{"formula": "K4CrAgAs3", "sg": "P21/m", "xc": "r²SCAN+rVV10", "volume [Å³/atom]": 28.9}
{"formula": "iron(III) oxyhydroxide (FeO(OH))", "sg": "P21/c, monoclinic", "xc": "a study of an altermagnet's splitting in HSE06 (with r²SCAN+U's k-mesh correction)", "mean altermagnetic splitting in HSE06 [eV]": 0.067}
{"formula": "CrFeS3", "sg": "Pnma, orthorhombic", "xc": "r²SCAN+rVV10", "density [g/cm³]": 3.72, "energy above competing phases [meV/atom]": 85, "cohesive energy [eV/atom]": 4.32}
{"formula": "ordered In0.5Al0.5S", "sg": "Fdd2, orthorhombic", "xc": "DFT (PBE)", "calculated band gap [eV]": 1.79}
{"formula": "Mg3Fe9Cr4O24", "sg": "P1", "xc": "r2SCAN meta-GGA", "formation energy [eV/atom]": -2.00}
{"formula": "TiLiP2Se6", "sg": "C2, monoclinic", "case": "double counting: following, kelvin: 600", "xc": "PBEsol+DMFT at 600 K", "magnetic ions' share of the states at the poorer edge of that gap [%]": 0.0}
{"formula": "AuBaSb", "sg": "P63/mmc, hexagonal", "xc": "r²SCAN+rVV10", "shear modulus [GPa]": 32, "Young's modulus [GPa]": 79}
{"formula": "VTiCl6", "sg": "R-3, rhombohedral", "xc": "r²SCAN+U", "largest atomic moment [μB]": 2.41, "magnetisation [T]": 0.20, "lead of parallel spins over the best other order [meV per magnetic atom]": 6}
{"formula": "rocksalt common salt", "case": "Cl vacancy", "xc": "r²SCAN+rVV10, against HSE06's band edges", "defect's donor level, below the conduction-band bottom [eV]": 1.75, "defect's acceptor level, above the valence-band top [eV]": 6.25, "defect's deepest level, from the nearer band edge [eV]": 1.75}
{"formula": "GaPdEu", "sg": "Pnma, orthorhombic", "xc": "r2SCAN meta-GGA", "magnetic moment [μB/atom]": 0.00}
{"formula": "TiSBr", "sg": "F-43m, cubic", "xc": "rev-vdW-DF2", "formation energy [eV/atom]": -1.40}
{"formula": "YRbS4", "sg": "P4/nbm, tetragonal", "xc": "HSE06 hybrid DFT", "calculated band gap [eV]": 2.01}